Computed values

We ran DFT-r2SCAN on Sr2CuGa (No. 11) and found that its states at the Fermi level is 0.50 per eV per atom. When K2NiCrSe4 (No. 70) is calculated with r²SCAN+rVV10, the states at the Fermi level is 0.39 per eV per atom. We ran DFT-r2SCAN on ZrNbCr4 (F-43m) and found that its states at the Fermi level is 0.55 per eV per atom. We ran DFT-r2SCAN on Zr2FeCoIr2Al2 (No. 115) and found that its states at the Fermi level is 0.14 per eV per atom. We ran DFT-r2SCAN on Ca2LaNi6Zn9 (P6/mmm) and found that its states at the Fermi level is 0.65 per eV per atom. When Hg2Tl6Te3 (No. 2) is calculated with r²SCAN+rVV10, the states at the Fermi level is 0.091 per eV per atom. We ran DFT-r2SCAN on LaMg3Rh8 (No. 160) and found that its states at the Fermi level is 0.83 per eV per atom. We ran DFT-r2SCAN on MoAlGe (No. 153) and found that its states at the Fermi level is 0.65 per eV per atom. When Y2PdAg (P4/mmm) is calculated with DFT-r2SCAN, the states at the Fermi level is 0.71 per eV per atom. We ran r²SCAN+rVV10 on La3P2Te (No. 71) and found that its states at the Fermi level is 0.32 per eV per atom. When Pd2AsO4 (No. 2) is calculated with DFT-r2SCAN, the states at the Fermi level is 0.28 per eV per atom. When SrHfBi2 (No. 166) is calculated with r²SCAN+rVV10, the states at the Fermi level is 0.18 per eV per atom.